Computed values

Within DFT-r2SCAN, ordered SnSi$_{1.5}$Ge$_{1.5}$C (R3m, rhombohedral) (remark: doubtful: it includes the strain energy of another functional's geometry) is found to have an enthalpy of formation of 0.5 eV per atom.
Within MACE-MPA-0+D3(BJ) (machine-learned potential), In$_2$GaP$_2$As (Imm2, orthorhombic) is found to have an enthalpy of formation of -0.2 eV per atom.
A neutral interstitial H atom in R8 Ge ((0001)-oriented, in-plane biaxial strain of +1%, supercell size 32 atoms) was studied in GFN1-xTB (tight binding), where its average DOS within approximately ±0.4 eV of the Fermi level equals 0.202 states/eV per atom.
ordered In$_{0.5}$Al$_{1.5}$NP (Pm, monoclinic) was studied in PET-MAD-S 1.6 (machine-learned potential), where its volume per atom equals 16 A^3/atom.
Zn replacing Al in In$_5$AlP$_6$ (P-4m2, tetragonal) (1 in every 4 substituted) was studied in DFT-PBEsol, where its calculated largest energy gap near the Fermi level equals 0.845 eV and its calculated highest occupied to lowest unoccupied eigenvalue gap equals 0.000 eV.
Within DFT (LDA), a (110)-oriented film of Au (around 9 angstroms thick, outermost gold swapped out for silver) is found to have a calculated band-gap energy of 0.0 eV.
P replacing Se in a sheet of NbSe$_2$ (biaxial strain ε$_∥$ = +0.5%, P doping level 4.17%) was studied in DFT (LDA), where its average DOS within approximately ±0.4 eV of the Fermi level equals 0.595 states/eV per atom.
Au$_2$InGa$_2$ (P6$_3$/mmc, hexagonal) was studied in DFT-PBE, where its average DOS within approximately ±0.2 eV of the Fermi level equals 0.367 states/eV per atom.
Ti$_4$Ge$_2$Ni$_5$Si (C2, monoclinic) was studied in DFT-PBEsol, where its crystal density equals 6.952 g/cm3, its average nearest-neighbour interatomic distance equals 2.425 angstrom, its a equals 8.999 angstrom, its b-axis lattice constant equals 7.734 angstrom, its c-axis lattice parameter equals 4.539 angstrom and its interaxial angle β in the conventional cell equals 95.46 degrees.
Within DFT-r2SCAN, WCrSi$_4$(100) (C2/m, monoclinic) (3.8 Å slab) (remark: doubtful) is found to have a surface energy γ of 2.5 J/m^2.
Within DFT-PBEsol, AuInSn (Amm2, orthorhombic) is found to have an enthalpy of formation of -0.2 eV per atom.
The (10-10) surface of CaMgS2 (R-3m) (4.5 Å film) was studied in HSEsol, where its calculated band-gap energy equals 3.1 eV.